Calculations on the ZnNiBaAs2 (100) surface [I-4m2] (6.1 Å thin film) with vdW-DF (remark: doubtful: it includes the strain energy of another functional's geometry) yield a surface energy σ of 0.81 J m⁻².
Calculations on the (10-10) surface of CoGa2Al6 [P-62m] (17.8 Å film) with DFT-PBEsol yield a surface energy σ of 1.06 J m⁻².
With r²SCAN+rVV10, we obtain for the Cu7Ni2 (10-10) surface [P-31m] (15.0 Å thin film) a surface energy σ of 2.43 J m⁻².
Calculations on the Cu4Pt7 (010) surface [P-1] (9.2 Å thin film) with MEAM (force field) yield a surface energy σ of 1.93 J m⁻².
Calculations on the SnNbTiHf (110) surface [P4mm] (12.3 Å thin film) with OFR2 (remark: doubtful: it includes the strain energy of another functional's geometry) yield a surface energy σ of 1.65 J m⁻².
With DFT-PBEsol, we obtain for the Zn2Au2Sr (100) surface [I4/mmm] (8.4 Å thin film) a surface energy σ of 0.93 J m⁻².
With PET-MAD-S 1.6 (machine-learned potential), we obtain for the HfN (10-10) surface [P63/mmc] (10.8 Å thin film) a surface energy σ of 2.46 J m⁻².
Calculations on the Ni2As (111) surface [Fm-3m] (15.6 Å thin film) with SOGGA yield a surface energy σ of 1.08 J m⁻².
Calculations on the IrNbMg2 (110) surface [F-43m] (4.5 Å thin film) with r²SCAN+rVV10 (remark: doubtful: it includes the strain energy of another functional's geometry) yield a surface energy σ of 1.66 J m⁻².
With r²SCAN+D3(BJ), we obtain for the (11-20) surface of ScPd2Ga [P63/mmc] (10.6 Å film) a surface energy σ of 1.79 J m⁻².
Calculations on the AlV4MgC2 (11-20) surface [P-6m2] (5.8 Å thin film) with r²SCAN+D3(BJ) yield a surface energy σ of 3.12 J m⁻².
With EAM (force field), we obtain for the CuPd3Pt2 (110) surface [P4/mmm] (3.9 Å thin film) a surface energy σ of 1.98 J m⁻².
With DFT-HSE06, we obtain for the (11-20) surface of SrPtAl2 [R-3m] (10.8 Å film) (remark: doubtful: it includes the strain energy of another functional's geometry) a surface energy σ of 1.14 J m⁻².
Calculations on the CaSr3S4 (110) surface [P4/mmm] (14.7 Å thin film) with DFT-r2SCAN yield a surface energy σ of 0.45 J m⁻².
Calculations on the (001) surface of SrHN [Cmcm] (16.3 Å film) with SevenNet-0 (machine-learned potential) yield a surface energy σ of 0.22 J m⁻².
With DFT-r2SCAN, we obtain for the PtRh (10-11) surface [R-3m] (7.0 Å thin film) a surface energy σ of 2.18 J m⁻².
Calculations on the Pt8Ta (001) surface [I4/mmm] (7.8 Å thin film) with DFT-r2SCAN yield a surface energy σ of 2.37 J m⁻².
Calculations on the Y3CBi (10-10) surface [P63/mmc] (5.8 Å thin film) with SevenNet-l3i5 (machine-learned potential) yield a surface energy σ of 0.35 J m⁻².
Calculations on the AgPt2Mo (110) surface [P4/mmm] (3.9 Å thin film) with WC (remark: doubtful: it includes the strain energy of another functional's geometry) yield a surface energy σ of 2.38 J m⁻².
With MACE-MPA-0+D3(BJ) (machine-learned potential), we obtain for the orthorhombic CoYbO3 (100) surface (10.8 Å thin film) a surface energy σ of 1.61 J m⁻².
Calculations on the (11-20) surface of Ba2AgSi [R3m] (9.1 Å film) with DFT-r2SCAN yield a surface energy σ of 0.55 J m⁻².
Calculations on the Sn2In (001) surface [I4/mmm] (22.1 Å thin film) with DFT (LDA) (remark: doubtful: it includes the strain energy of another functional's geometry) yield a surface energy σ of 0.53 J m⁻².
With DFT-r2SCAN, we obtain for the TiHf2C2 (001) surface [C2/m] (5.9 Å thin film) a surface energy σ of 2.19 J m⁻².
Calculations on the (110) surface of Y3ScAl4 [P4/mmm] (4.9 Å film) with DFT-r2SCAN yield a surface energy σ of 1.14 J m⁻².